Simulation summary

PBEsol predicts that interstitial O at the (10 -9 -1 7)/(5 -11 6 7) asymmetric grain boundary (22°) of hcp Ru (136 sites prescreened with a machine-learned potential, this one at rank 129 from the most stable, 0.84 solute atoms per square nanometre) (remark: not checked against measurements; the solute changed the boundary's structure) has a segregation energy from its most stable site in bulk Ru (negative if bound) of -0.34 eV.